{"formula": "GaAs", "sg": "F-43m", "case": "Mg migration by the vacancy mechanism, zinc-blende, on Ga's site, paired with a vacancy of Ga, charge -4", "xc": "HSE06 hybrid DFT", "remark": "The guest and the vacancy have formal charges of one sign, so they may repel, and be kept together only by the definition; In r2SCAN a form with the empty site further from the guest, or the host further rearranged, lies up to 0.2 eV below the lowest compact form; The r2SCAN search in 216 sites also met a path whose top is at only about 1.8 eV", "migration energy (Em) for three-dimensional transport [eV]": 2.11, "highest transition-state energy among solute hops [eV]": 1.02}
{"formula": "FeCa₄N₄", "sg": "Ibca", "case": "(101) surface plane, top layer half a plane of N, then CaN, from the bulk band edges", "xc": "r2SCAN meta-GGA", "EA [eV]": 2.07}
{"formula": "chalcopyrite SnCdP₂", "sg": "I-42d", "case": "native phosphorus interstitial (Pᵢ)", "xc": "r2SCAN+rVV10 with HSE06 band edges", "zero-phonon energy for hole capture at a centre of charge 0 [eV]": 0.90, "relaxation energy E_rel (hole capture, initial charge 0) [eV]": 0.66}
{"formula": "KHCO3", "sg": "P21/c", "xc": "r2SCAN+rVV10", "exfoliation energy (E_exf) [meV/Å²]": 50.2, "E_exf per atom [meV/atom]": 84, "E_exf (unrelaxed layer) [meV/Å²]": 65.2, "monolayer E_vac − E_VBM [eV]": 5.99, "monolayer EA [eV]": 0.64}
{"formula": "LaMgRh", "sg": "Pnma", "case": "(101) surface, ending in Mg over Rh", "xc": "r2SCAN meta-GGA", "surface energy σ [J m-2]": 0.94}
{"formula": "C15 Cr₂Hf", "case": "(110) surface plane, top layer half a plane of Cr, then HfCr", "xc": "r2SCAN meta-GGA", "electron work function [eV]": 3.88}
{"formula": "MgB₂C₂", "sg": "Cmce", "case": "aluminum replacing magnesium (AlMg), crystallographic site 8d, x/a = 0.15, y/b = 0, z/c = 0", "xc": "HSE06 hybrid DFT", "Ec − ε(+/0) [eV]": 0.05}
{"formula": "AlCdSbS", "sg": "R3m", "case": "nitrogen replacing sulfur (NS)", "xc": "HSE06 hybrid DFT", "ε(0/-) − Ev [eV]": 0.05, "Ec − ε(0/-) [eV]": 0.99}
{"formula": "Ti₂Ba₃O₇", "sg": "Fmm2", "case": "chlorine replacing oxygen (ClO), on the 8c site with fractional coordinates (0, 0.19, 0.51)", "xc": "r2SCAN with HSE06 band edges", "ε(+/0) − Ev [eV]": 3.85, "Ec − ε(+/0) [eV]": 0.02}
{"formula": "Ni21Sn2P6", "sg": "Fm-3m", "xc": "r2SCAN meta-GGA", "first-neighbor distance r(Ni–P) [Å]": 2.14, "nearest-neighbour spacing d(Ni–Ni) [Å]": 2.36, "first-neighbor distance r(Ni–Sn) [Å]": 2.55}
{"formula": "zinc-blende GaN", "case": "native gallium interstitial (Gaᵢ), under the most favorable growth conditions for the defect", "xc": "r2SCAN with HSE06 band edges", "remark": "further charges may be stable", "energy of formation for net charge +3 with the electron chemical potential at the VBM [eV]": 0.95}
{"formula": "Bi₈Te₉", "sg": "R-3m", "case": "neutral tellurium vacancy (VTe), Wyckoff position 6c at (0, 0, 0.06), Te-rich limit", "xc": "r2SCAN+rVV10", "unrelaxed defect formation energy [eV]": 1.91, "change in total magnetic moment [Bohr magnetons]": 0.0}